{"formula": "Si3Ge5", "sg": "Cm", "xc": "GGA-PBE", "mean distance from the Si site to its 4 nearest neighbours [Å]": 2.420}
{"formula": "SnSi2O6", "sg": "C2", "xc": "GGA-PBEsol", "mean distance from the Si site to its 4 nearest neighbours [Å]": 1.627}